1. BiSb2O6 in C2/c, (100) surface, slab: large: the study of adsorption in HSE06 (starting from r²SCAN's structures) ΔE_ads(OH) at the HSE06 level 1.85 eV
2. (101)-oriented tetragonal zirconium dioxide surface: r2SCAN E_vac − E_VBM 7.26 eV
3. rhombohedral thallium hexafluorogermanate (Tl₂GeF₆) in R3̄m, No. 166: r2SCAN magnetic moment per atom 0.00 μB per atom
4. hexagonal AlMg₂NaB₄ in P6₃/mmc, No. 194: r2SCAN magnetic moment per atom 0.00 μB per atom
5. GeV2F12 in R-3: r²SCAN+U+rVV10 (remark: the magnetic order is undecided) magnetic moment per atom 0.13 μB per atom
6. La3Zn3As3N2 in Pmmn: r²SCAN+rVV10 enthalpy of formation -1.09 eV per atom
7. monoclinic Mg₂Cs₂S₃ in C2/m, No. 12: r²SCAN+rVV10 surface energy weighted by Wulff facet area fractions 0.38 J/m^2, surface area fraction of the dominant form on the equilibrium crystal shape 35 %, equilibrium morphology flatness 1.59, elongation of the Wulff shape 1.42, sphericity Ψ of the equilibrium particle shape 0.85, formation energy ΔEf for a 5 nm crystallite -1.489 eV per atom
8. monoclinic ordered Zn₂Ge₀.₇₅Si₀.₂₅O₄ in P2, No. 3: r2SCAN G 81 GPa, tensile modulus 212 GPa
9. CsZn4Ga3Al2Te3Se9 in P1: r²SCAN+rVV10 enthalpy of formation -0.84 eV per atom
10. Ga3Al2O6(AsO4) in R-3: r²SCAN+rVV10 bulk modulus B0 147 GPa
11. trigonal HfLi₂N₂ in P3̄m1, No. 164: HSE06 theoretical Eg 2.94 eV
12. CaGa2O(BO3)2 in R-3c: r2SCAN clamped-ion permittivity ε∞ computed with the r2SCAN functional 2.59
13. triclinic V₁₅In₁₆BiO₆₄ in P1, No. 1: r2SCAN enthalpy of formation -2.17 eV per atom
14. (130)-oriented orthorhombic Pt₅Mg₂ surface in Ibam, No. 72: PET-MAD, on structures that it relaxed and DFT didn't (remark: on (130), O next to Mg, H to Pt) activation energy for H₂O* dissociation (ML potential energies and geometries) 0.60 eV, transition-state energy ETS for dissociative adsorption of H₂O (ML force field for both relaxation and energies) -0.40 eV
15. MgAl2GeN4 in I-42m, (110) surface: r2SCAN surface energy γ 2.22 J/m^2
16. (0001)-oriented trigonal La₂KSbTe₂ surface in P3̄m1, No. 164: r²SCAN+rVV10 E_vac − E_VBM 2.15 eV
17. Sr3MgHfN4 in Pnna, (101) surface: r²SCAN+rVV10 surface energy γ 1.08 J/m^2
18. (0001)-oriented rhombohedral Sn₃GaPd₂ surface in R3̄m, No. 166: r2SCAN E_vac − EF 4.27 eV
19. (111)-oriented monoclinic Ag₃CuPt₄ surface in P2/m, No. 10: r²SCAN+rVV10 E_vac − EF 5.10 eV
20. FeNb2O6 in Pbcn: r2SCAN density ρ 5.47 g/cm^3, E_hull (compound itself excluded from the hull) -19 meV per atom, cohesive energy (E_coh) 6.43 eV per atom
21. Ag2Si2O5 in Pbcm: HSE06 theoretical Eg 2.83 eV
22. trigonal V₂ZrO₄ in P3₁21, No. 152: r2SCAN maximum on-site magnetic moment 1.90 μ_B, saturation magnetisation μ_0M_s 0.00 T, ferromagnetic stabilization energy relative to the lowest competing magnetic order -124 meV per magnetic atom
23. orthorhombic CuTiGe in Pnma, No. 62: r2SCAN average volume per atom 14.4 Å³/atom
24. hexagonal Sn₃Sc₂Li₃ in P6₃/mcm, No. 193: r2SCAN enthalpy of formation -0.50 eV per atom
25. W2Si in P4/nmm: r2SCAN average volume per atom 14.7 Å³/atom
26. monoclinic RuHf₁₁N₁₆ in P2, No. 3: r²SCANh theoretical Eg 0.99 eV
27. orthorhombic Ta₃Ba₃O₁₀ in Cmcm, No. 63: r2SCAN density ρ 7.93 g/cm^3, E_hull (compound itself excluded from the hull) 13 meV per atom, cohesive energy (E_coh) 6.91 eV per atom, N(EF) 0.23 per eV per atom
28. rhombohedral Pt₃Na₂P in R3̄m, No. 166: r2SCAN enthalpy of formation -0.59 eV per atom
29. hexagonal copper germanide (Cu₃Ge) in P6₃/mmc, No. 194: r2SCAN average volume per atom 12.4 Å³/atom
30. (0001)-oriented rhombohedral AgInC₂O₆ surface in R3̄, No. 148, same facet, different termination: r²SCAN+rVV10 (remark: may be polar) surface energy γ 1.03 J/m^2
31. SrLa2Y5NiBi6S2 in R3m, (10-116) surface: RPBE (remark: on the Ni side of (1 0 −1 16), with the saddle 0.20 eV below the gas) DFT-RPBE H₂ dissociation barrier starting from the gas-phase molecule 0.00 eV
32. trigonal cobalt diselenide (CoSe₂) in P3̄m1, No. 164: r²SCAN+rVV10 bulk modulus B0 66 GPa